Calculated properties

Within DFT-LDA, the (0001) surface of 4H-Ag [P63/mmc] (7.3 Å film) is found to have a DOS near E_F (about ±0.2 eV) of 0.306 states/eV per atom. PtPdGeSi [P21/m] was studied in DFT (PBEsol), where its DOS near E_F (about ±0.2 eV) equals 0.284 states/eV per atom. Within DFT (PBE), the (110) facet of tungsten digermanide (WGe2) [I4/mmm] (7.0 Å thick) is found to have a DOS near E_F (about ±0.2 eV) of 0.602 states/eV per atom. The (110) facet of WGeSi [I4mm] (4.6 Å thick) was studied in DFT (PBE), where its DOS near E_F (about ±0.2 eV) equals 0.922 states/eV per atom. Within DFT (PBE), InGaNAs [P3m1] is found to have a DOS near E_F (about ±0.2 eV) of 0.106 states/eV per atom. Si2CGe [R3m] was studied in PBE+D3(BJ), where its DOS near E_F (about ±0.2 eV) equals 0.080 states/eV per atom. An atomically thin sheet of TaSn2S5Se [Cm] (thickness 1 layer) was studied in DFT-LDA, where its DOS near E_F (about ±0.2 eV) equals 0.212 states/eV per atom. The (100) facet of SrAl4 [I4/mmm] (8.9 Å thick) was studied in PBE+D3(BJ) (remark: doubtful), where its DOS near E_F (about ±0.2 eV) equals 0.415 states/eV per atom. Within DFT-LDA, an atomically thin sheet of 1T-titanium(IV) selenide (2-layer slab) is found to have a DOS near E_F (about ±0.2 eV) of 0.297 states/eV per atom. rock-salt TiN [Fm-3m] was studied in DFT (PBE), where its DOS near E_F (about ±0.2 eV) equals 0.410 states/eV per atom and its Fermi velocity averaged over the Fermi surface equals 7.201 10⁵ m/s. Within DFT (PBEsol), the (11-20) facet of TiWCP [R3m] (7.8 Å thick) is found to have a DOS near E_F (about ±0.2 eV) of 0.585 states/eV per atom. FeCo2Si6 [P-3m1] was studied in WC, where its DOS near E_F (about ±0.2 eV) equals 0.522 states/eV per atom. The (010) facet of HfZr5N6 [C2/m] (4.8 Å thick) was studied in DFT (PBEsol), where its DOS near E_F (about ±0.2 eV) equals 0.655 states/eV per atom. Within DFT-LDA, the (110) surface of PdNiGe2 [Pmm2] (4.8 Å film) (remark: doubtful) is found to have a DOS near E_F (about ±0.2 eV) of 0.314 states/eV per atom. The (11-20) surface of RuCuAl4 [R-3m] (6.1 Å film) was studied in DFT (PBE), where its DOS near E_F (about ±0.2 eV) equals 0.632 states/eV per atom. The (111) facet of L12 LaPd3 [Pm-3m] (4.8 Å thick) was studied in DFT (PBE), where its DOS near E_F (about ±0.2 eV) equals 0.351 states/eV per atom.